## cubic AgBC₄N₄ (P-43m, #215), -1.6% isotropic strain within the (001) plane
PET-OMat-S (machine-learned potential) results
strain energy: 0.531 meV atom⁻¹
average in-plane stress (σ_xx + σ_yy)/2 (tensile > 0): -0.254 GPa